Simulation summary

HSE06 predicts that As₂Se₅ (space group Ama2, No. 40) has a theoretical Eg (direct) of 1.78 eV.